Formula, Symmetry, Case, Functional, Shortest He-Mo distance [Å], Shortest He-N distance [Å], Distance of He from the nearest ideal N site [Å], Length of He's hop [Å]
molybdenum mononitride, #62, "helium interstitial migration, highest TS for [010] diffusion, He coordination: 2 Mo + 2 N", r²SCAN, 1.83, 1.86, 1.55, 2.19